compound	space group	system	functional	result
Nb3Mn2Ag	No. 123	-	HSE	average DOS within approximately ±0.2 eV of the Fermi level 0.548 states/eV per atom
In2PbFeCl6	No. 148	-2.4% strain along [11-20], no Poisson relaxation	MS-B86bl	average DOS within approximately ±0.2 eV of the Fermi level 0.511 states/eV per atom; electron spin polarization in an energy window around E_F -100 %; largest local magnetic moment (spin contribution) 3.522 Bohr magnetons
SrNbPS2	P4/mmm	-	LAK	average DOS within approximately ±0.2 eV of the Fermi level 0.328 states/eV per atom
V2NiRh	Cmcm	-	vdW-DF-cx	average DOS within approximately ±0.2 eV of the Fermi level 1.096 states/eV per atom
CoVO4	No. 65	under biaxial strain of +2% in the (100) plane, other dimensions fixed	MS2	average DOS within approximately ±0.2 eV of the Fermi level 0.265 states/eV per atom
La2YBiTe2	Imm2	+2.4% uniaxial strain along [001], other dimensions held	GGA-PBEsol	average DOS within approximately ±0.2 eV of the Fermi level 0.571 states/eV per atom; energy relative to the unstrained structure 5.473 meV per atom; σ (uniaxial, tension positive) 2.208 GPa
MnNi6In	No. 123	-	r²SCAN	average DOS within approximately ±0.2 eV of the Fermi level 0.575 states/eV per atom; electron spin polarization in an energy window around E_F -30.61 %; largest local magnetic moment (spin contribution) 3.614 Bohr magnetons
VRh	P4/mmm	+2.25% shear strain between [110] and [001]	r²SCAN	average DOS within approximately ±0.2 eV of the Fermi level 1.040 states/eV per atom; avg. Fermi velocity v_F 4.533 10⁵ m/s; energy relative to the unstrained structure 2.785 meV per atom; shear stress component 2.863 GPa